compound & symmetry & case & theory & remark & result \\
\hline
TiNbSr$_2$O$_6$ & P4/mmm & pressurized to 4 GPa & DFT (PBEsol) & - & lattice constant a 3.936 Å; lattice constant c 7.860 Å; density 5.617 g/cm³; mean distance to the nearest neighbour 2.109 Å; shortest distance from Ti to its first shell of neighbours 1.950 Å; longest distance from Ti to its first shell of neighbours 1.968 Å \\
Au$_2$MnLa & P4/mmm & under biaxial strain of +1% in the (001) plane & DFT (PBE) & - & net moment 1.03 μB/atom \\
ordered In$_{0.5}$Ga$_{0.5}$AlO$_3$ & Cm & - & DFT (PBEsol) & doubtful: it includes the strain energy of another functional's geometry & energy of formation -2.33 eV/atom \\
ordered Sn$_{0.5}$Si$_{0.25}$Ge$_{0.25}$Te$_2$ & Pmmm & - & DFT (PBEsol) & - & density 5.906 g/cm³; mean distance to the nearest neighbour 2.773 Å; lattice constant a 4.278 Å; lattice constant b 9.368 Å; lattice constant c 9.533 Å; mean distance from the Te site to its first shell of neighbours 2.826 Å \\